{"compound": "Al₄CoIr₂", "space_group": "P4/mmm", "method": "PBEsol+SOC", "computed band gap [eV]": 0.00}
{"compound": "V3Fe4", "space_group": "I4/mmm", "method": "GAM", "remark": "doubtful", "computed band gap [eV]": 0.00}
{"compound": "C₆H₆N₂O₄S", "space_group": "Cc", "method": "HSE06+D3", "computed band gap [eV]": 3.93}
{"compound": "C₁₆H₂₂O₈", "space_group": "P1̄", "method": "DD-r2SCANH", "computed band gap [eV]": 5.77}